Calculated properties

With B3LYP-D4/C-PCM with no outer waters, we obtain for aqueous [Y(C3H2O4)(H2O)5]⁺ (capped trigonal prismatic, singlet, ligand bound by 2 carboxyl O; ligand, in any protonation state: malonate) a length of the bond between Y and the carboxyl O of the ligand of 2.248 Å, a r_min(Y–O_water) of 2.377 Å and a longest Y–O(H2O) bond of 2.411 Å.